According to r²SCAN+rVV10, the reaction Si-C + NH3 → Si-NH2 + H-C of one molecule with one Si-C bond in a-SiCN:H with 39 at.% H (modeled as Si36N22C28H54) (product configuration for a single 1.96 Å bond chosen for a low saddle-point energy, initial neighbours 1 N and 3 C for the attacked Si, 1 H and 3 Si for the leaving C, angles to the bond at the latter 102°, 111° and 121°) (remark: the glass is a bond-switching model) has a r(Si_attacked–C_leaving) of 3.31 Å, a r(Si_attacked–N_molecule) of 1.73 Å, a distance d(N–H) between the molecule's N and the H being transferred of 2.22 Å and a leaving C–transferred H separation of 1.09 Å. At the scalar-relativistic MP2 level, an isolated pair of neutral Na and Lu atoms (lowest electronic state found, relative to the separate atoms) (remark: not checked against measurements) shows a pair interaction energy at an interatomic distance of 2 Å of 3.401 eV, a pair interaction energy at an interatomic distance of 2.2 Å of 2.146 eV, a pair interaction energy at an interatomic distance of 2.4 Å of 1.260 eV, a pair interaction energy at an interatomic distance of 2.6 Å of 0.671 eV, a pair interaction energy at an interatomic distance of 2.8 Å of 0.301 eV and a pair interaction energy at an interatomic distance of 3 Å of 0.078 eV. According to HSE06, B substituting for the C atom at a dangling-bond site (three Si back bonds) near the interface between SiO2 and the polar faces of 4H-SiC (4H-SiC(000-1) C-face/SiO2, interface no. 2, 0.9 Å on the semiconductor side) (remark: one site in one model; one charge is only metastable; this method missed its lab check) has a (-1/-2) charge transition level above the VBM of 4H-SiC of 3.82 eV. At the ωB97M-V//ωB97X-D3(BJ) level, gaseous MoCp(allyl)(CO) (name: (allyl)(carbonyl)(cyclopentadienyl)molybdenum) (remark: a ground state's spin is unsure) shows a spin multiplicity of the ground state of 1. According to r²SCAN ΔSCF, an In atom (with a share of the trapped electrons; neighbours O at 2.24, 2.24, 2.26, 2.32 and 2.41 Å; nearest metal In at 3.04 Å; 1.75 Å from the defect) at an O vacancy (charge 0; the missing O was bonded to 3 In; nearest metals In at 1.5 Å, In at 1.8 Å, In at 3.0 Å, In at 3.6 Å and In at 3.7 Å) in In2O3 in the amorphous state (remark: not checked against measurements; a learned potential made the glass) has an In 3d binding energy relative to the average for indium in the defect-free film of -0.10 eV. According to B2GP-PLYP-D3(BJ)//ωB97X-D3(BJ), gaseous InH2(SiMe3) (name: dihydrido(trimethylsilyl)indium) (remark: not checked against measurements) has a first vertical ionization energy of 8.54 eV, an adiabatic ionization energy (AIE) with the cation as a loose complex of fragments of 6.37 eV, a vertical first electron affinity of 0.43 eV, an electron affinity E(optimized neutral) − E(optimized anion) of 0.64 eV and a VDE (anion) of 1.19 eV. At the LDA level, wurtzite GaN with 33.3% Lu on the cation sublattice ((0001) monodomain film, in-plane biaxial strain +1%, a single quasi-random Ga32Lu16N48 configuration) (remark: not checked against measurements) shows an e33 of 2.12 C/m², an e31 of -0.57 C/m², an e15 of -0.24 C/m² and a clamped-film piezoelectric coefficient e31,f of -1.81 C/m². According to RPA@PBEsol//r²SCAN+rVV10, AlCl3 adsorbate on θ-TaN(0001) with 100% NH occupancy of the next N layer sites (coverage 1.12 × 10¹⁴ cm⁻², molecular state) (remark: not checked against measurements; an idealized termination; counts from the monomer, though the vapour can be largely dimers; a bond of the surface opens) has an energy of adsorption, negative when adsorption is favorable of -1.77 eV.